Calculated properties

aqueous [Au(C2HO4)(H2O)] complex, linear, singlet, ligand bound by 1 carboxyl O, protonated at carboxyl O; ligand, in any protonation state: oxalate by ωB97M-V/SMD//B3LYP-D4 with no outer waters => Au partial atomic charge (IAO) 0.56 e, net IAO partial charge on the bound oxalate -0.75 e, net charge of the inner-sphere water molecule in the intrinsic atomic orbital basis 0.19 e, most positive H atomic charge (IAO) 0.454 e